Simulation summary

Si0.5Ge0.5(100)-(2×1), with one Cl on each dimer atom, etch step Cl(g) → Cl (on the site's own Ge), with none of the surface's bonds parted, though Ge-Ge is stretched to 3.0 Å (the first reaction of Cl• near the Ge-Si dimer bond of (*Ge)2(*SiCl)GeCl), at a site where one Ge atom starts bonded to Cl at 2.16, Ge at 2.44, Ge at 2.45, Si at 2.47 Å, 1.22 nm² cell | RPBE//r2SCAN+rVV10 (remark: not checked against measurements; a structure isn't fully relaxed; its electronic state is in doubt; one random arrangement of the alloy; without the halogen atom's spin-orbit coupling) | reaction energy ΔEr from the isolated reactants to the product -0.86 eV
H-passivated InN(0001), reaction NH3(g) + H* → NH2* + H2(g) (exchange with a surface group; the molecule's H atom bonds to the surface group's H atom, and the rest of the molecule stays on the surface) at a surface In atom, H on three top atoms in four, 1.30 nm² cell | RPBE//r2SCAN+rVV10 (remark: not checked against measurements; a higher saddle may lie on the way; the barrier may be largely the molecule's release from another site; the saddle covers only a later part of the step; the saddle may be that of another motion) | Ea (relative to the adsorbed state) 1.24 eV | ETS relative to separated reactants 0.27 eV
wurtzite GaN, fluorine interstitial defect complexed with substitutional calcium on the gallium site, charge -2 | DFT (r2SCAN) | Bader effective charge of an individual Ga atom at a distance of 3.6 Å from the defect center 1.62 e | Bader effective charge of an individual N atom at a distance of 3.6 Å from the defect center -1.63 e | Bader effective charge of an individual Ga atom at a distance of 4.1 Å from the defect center 1.60 e
SiH3N(CH3)2/NiSi(111) (Ni/Si termination, acac precoverage 1.9 × 10¹⁴ cm⁻²), 1.54 nm² cell, acac: acetylacetonate | rev-vdW-DF2 (remark: this method missed its lab check on clean surfaces; an adsorbed state may be short-lived) | ΔE_ads (negative for stable adsorption) -0.48 eV